Simulation summary

RhBa2SbO6 (space group Fm-3m)
functional: r2SCAN
bulk modulus: 158 GPa

Hg2TlCsSe4 (space group I222)
functional: r2SCAN+rVV10
bulk modulus: 18 GPa

Ti4AuN3 (space group P63/mmc)
functional: r2SCAN
bulk modulus: 230 GPa

Tc2Sm2O7 (space group Fd-3m)
functional: r2SCAN
bulk modulus: 201 GPa

BaCdGe (space group P63/mmc)
functional: r2SCAN
bulk modulus: 40 GPa

CuPt5Mg4 (space group P4/mmm)
functional: r2SCAN
bulk modulus: 149 GPa

Sc2HfNbN4 (space group P2/m)
functional: r2SCAN
bulk modulus: 255 GPa

NH4NaMnP2O7·3H2O (space group Cc)
functional: r2SCAN+U
bulk modulus: 47 GPa